r2SCAN run on CoLaH6 (space group R-3m, No. 166) (remark: doubtful) finished: directional harmonic mean hole mass ⟨1/mh*⟩⁻¹ = 8.755 mₑ
r2SCAN run on CaInF6 (space group Fm-3m) finished: lattice parameter a = 8.624 angstrom, mass density = 2.784 g cm⁻³, ⟨dNN⟩ = 2.091 angstrom